DFT results

We ran r²SCAN+D3(BJ) on HfTi4S4Se6 (P3m1) (-3.6% uniaxial strain along [1-100]) and found that its average DOS within approximately ±0.4 eV of the Fermi level is 0.273 states/eV per atom, its E(ε) − E(0) is 11.07 meV per atom and its axial stress under uniaxial loading (tensile positive) is -4.585 GPa.
We ran r²SCAN on Zn3HgW2O8 (P1) and found that its lowest optical phonon frequency at Γ (imaginary shown as negative) is 29.47 cm^-1, its average electronic part of the relative permittivity is 6.248 and its long-wavelength index of refraction (isotropic average) is 2.500.
We ran HSE on tetragonal Au3InSb2 (No. 139) and found that its ΔEf is -0.06 eV/atom.
When hexagonal ZrC2 (No. 191) is calculated with r²SCAN, the ρ_calc is 6.491 g/cm^3, the mean NN distance is 2.067 Å, the length of lattice vector a is 3.221 Å, the unit-cell parameter c is 3.281 Å and the average distance from the C site to its 3 nearest neighbors is 1.860 Å.